Computed values

Nb2SiTe2 (space group R3m)
functional: r²SCAN+rVV10
volume per atom: 22 Å³/atom

NdNi2As2 (neodymium nickel arsenide) (space group I4/mmm), face: (0 0 1)
functional: a learned potential, on slabs that it relaxed and DFT didn't
⟨γ⟩_Wulff (MLIP-relaxed slabs, not DFT-relaxed): 1.09 J/m²
Wulff area fraction of the main facet family from slabs relaxed with a machine-learning potential but not with DFT: 76 %
flatness of the Wulff polyhedron based on surface slabs relaxed only with a machine-learned force field: 1.54
equilibrium crystal shape (ECS) elongation from MLFF-relaxed slabs without DFT relaxation: 1
ECS sphericity from MLFF-relaxed slabs without DFT relaxation: 0.87
A({001})/A_total in the Wulff construction (slabs relaxed by MLIP only, not DFT): 0.0 %

ZnBeO2 (zinc beryllium oxide) (space group Pna21), gap: HSE06, wavelength: 589, thickness: 500
functional: r²SCAN with independent particles and HSE06's gap, where absorption reaches 1 per μm
optical absorption edge taken at α = 1 μm⁻¹: 4.80 eV

ThPt3Al2 (space group P6/mmm), (11-21) surface
functional: r²SCAN+rVV10
surface energy σ: 1.7 J/m²